With r2SCAN + Landauer transport, we obtain for the interface between bcc tantalum (110) and fcc copper (111) (min. energy of 3 small samples, bottom → top, 10:14 in-plane cells, strain ε_max = 1.6%, twist θ = 9° between close-packed rows, ~25 at.% randomly swapped between the two interface planes) (remark: this method missed its lab check on sharp joins of pure metals; the mixing is imposed, and needn't be stable) a RA product of 1.08 fΩ m², an electron reflection coefficient R (mean), bottom Ta side incidence of 67.9 %, a mean electron reflectivity seen from the upper Cu of 50.7 % and an areal Landauer conductance of 0.5502 ×10¹⁵ S/m². Calculations on an interstitial vanadium atom in diamond cubic silicon (charge +2, spin 3/2, about Td symmetry, nucleus: Si with 4 Si at 2.36 to 2.42 Å and 1 V at 2.76 Å, 2.76 Å from the atom with the most spin, mean of 6 alike) with r2SCAN on HSE06 geometries (remark: the isotropic part lacks core polarization) yield an isotropic ²⁹Si hyperfine parameter A_iso of -2.17 MHz and an anisotropic HF interaction constant b for ²⁹Si (defined by A∥ = a + 2b) of -3.40 MHz. With r2SCAN with HSE06 band edges, we obtain for interstitial Ta in ceria (CeO2) (Fm-3m) (remark: a lower state may be missing; an unsure finite-size correction) a ZPL (h⁺ capture at q = +3) of 2.02 eV, a reorganisation energy λ for hole capture by a centre of charge +3 of 0.49 eV, an average phonon energy for hole capture in charge state +3 of 53 meV, a lower limit on the Huang–Rhys factor for hole capture by a center of charge +3 of 9.3, a ΔEb (classical, nonradiative hole capture, q = +3) of 1.19 eV and a spectral width of the emission at T = 300 K (h⁺ capture, initial q = +3) of 0.43 eV. With transition-state theory on HSE06-D3(BJ)//r2SCAN+rVV10 with a ωB97M-V cluster correction, we obtain for the etch step (*O)3Si(OCH3) + HF(g) → (*O)2SiF(OCH3) + *OH (HF breaking the Si-O back bond) on α-cristobalite SiO2(101) with 4.9 single silanols per nm² (1.63 nm² cell) (remark: r2SCAN+rVV10 missed its lab check on barriers) a log10 reaction rate (s⁻¹ per free site, from gas, 1 Torr, 250 °C) of -7.1, a log10 reaction rate (s⁻¹ per free site, from gas, 1 Torr, 600 °C) of -3.3, a log10(k/s⁻¹) for barrier crossing from the adsorbed state at 25 °C of -14.6, a log10(k/s⁻¹) for barrier crossing from the adsorbed state at 250 °C of -2.9 and a log10(k/s⁻¹) for barrier crossing from the adsorbed state at 600 °C of 3.3. With rev-vdW-DF2, we obtain for CH3NCH2 adsorbed on Mo(321) (remark: this method missed its lab check on binding energies) a harmonic free energy of adsorption at 10 Pa and 200 °C of -1.36 eV, a harmonic free energy of adsorption at 10 Pa and 300 °C of -1.09 eV and a harmonic free energy of adsorption at 10 Pa and 400 °C of -0.82 eV. With r2SCAN+rVV10, we obtain for InMe3 adsorbed on amorphous Al2O3 with 7.2 F per nm² (associative (non-dissociative) adsorption at 0.90 nm⁻²) (remark: one small patch, and a learned potential made the glass; the surface is metastable, as it has a lower form; at best metastable, as a reacted form is lower in r2SCAN+rVV10; a bond of the surface opens) a deformation energy of the surface of 1.66 eV, an adsorbate contribution to the deformation energy of 1.39 eV, a ΔE_int of the deformed adsorbate and slab of -4.06 eV and an Ec^nl contribution to E_ads of -0.31 eV. Calculations on the Cu(Nb) defect in diniobium nitride (No. 162) (rich limits from the elemental reference phases or the onset of spontaneous vacancy formation, neglecting secondary compound phases) with PBEsol on r2SCAN geometries (remark: not checked against measurements) yield a defect formation energy of dissolved Cu, Nb-rich chemical potentials, bulk Cu reference of 2.71 eV and a defect formation energy of dissolved Cu, N-rich chemical potentials, bulk Cu reference of 1.11 eV. Calculations on an O atom (bonded to 1 In, 1 Ga and 1 Zn; 3.31 Å from the defect) at interstitial H (charge -1; as H on metal; nearest metals Ga at 1.6 Å, Ga at 2.0 Å, In at 2.6 Å, Zn at 3.5 Å and Zn at 3.5 Å) in melt-quenched amorphous InGaZnO4 (quench rate 270 K/ps) with HSE06 on r2SCAN geometries (remark: such values missed their lab check; a learned potential made the glass; usually not the lowest form at this charge) yield a C_Q(¹⁷O) of -4.50 MHz. With PBE0-D3(BJ)/SMD//B3LYP-D4, we obtain for the wet-etch reaction in which aqueous OH⁻ breaks the Si-Si bond of silicon modeled as a Si(SiH3)3-SiH3 cluster (3 extra explicit H2O, [etchant] = 1 M, direct route, no adduct) (remark: this method missed its lab check) a G(reactant complex) − G(separated reactants) at 25 °C of 35.6 kJ mol⁻¹, a G(TS1) − G(separated reactants) for Si–O formation, Si–Si cleavage and H transfer at 25 °C of 73.9 kJ mol⁻¹, a ΔG of the intermediate vs. separated reactants (bond broken, new group bound to the center, 25 °C) of 48.2 kJ mol⁻¹, a TS2 free energy referenced to the free reactants (H-transfer step, T = 25 °C) of 63.3 kJ mol⁻¹ and a free energy of the product complex with respect to the isolated reactants at 25 °C of -31.4 kJ mol⁻¹. Calculations on the dissociative attachment process e + Si(CF3)Cl2 → Cl + Si(CF3)Cl⁻ in the gas phase with CCSD(T)//ωB97X-D3(BJ) (remark: not checked against measurements) yield an Eth (thermochemical, 0 K) of 1.40 eV. With ωB97M-V//ωB97X-D3(BJ), we obtain for the gas-phase ion-pair formation e⁻ + Ta(CF3)Cl4 → TaCl4⁺ + CF3⁻ + e⁻ (remark: not checked against measurements) an Eth (thermochemical, 0 K) of 7.53 eV. With r2SCAN+rVV10, we obtain for the removal of one surface atom as AlF(g) on F-covered Al(110) at a coverage of 1.1 F atoms/nm², starting from the clean surface (0.90 nm² slab cell) (remark: not checked against measurements; an upper bound) a removal energy of the most easily removed site found, with surface species providing any ligands of 2.39 eV. With ωB97M-V//ωB97X-D3(BJ), we obtain for the gas-phase dissociation TiCp(NH2)3⁻ → TiCp(NH2)2⁻ + NH2 (remark: not checked against measurements) an E_diss at 0 K of 3.46 eV. With r2SCAN + harmonic transition-state theory, we obtain for normal Zn-O bond near the interface of a-Al2O3 on a-InGaZn4O7 (0.1 Å into the amorphous InGaZn4O7 from interface 2, total charge 0, reaction: Zn-O + H2O → Zn-OH + H-O) (remark: one path at one site in one model; the bonds that change differ from those named; an end point may not be fully relaxed; more than one step, with one saddle converged; only H's modes are counted, with one too many at the saddle; no tunnelling; not checked against measurements) a kH/kD for the forward reaction at 125 °C of 1.0 and a kH/kD for the forward reaction at 400 °C of 1.0. With rev-vdW-DF2, we obtain for one Sc atom on free-standing pristine monolayer 1H-NbS2 (where it lands, in a periodic sheet of 48 atoms) a WF, atom side of 5.06 eV. With rev-vdW-DF2, we obtain for substitutional defect Cr_Te in an unsupported 2H-MoTe2 sheet one monolayer thick (remark: not checked against measurements) a formation energy when neutral (from bcc Cr and solid Te) of 3.64 eV.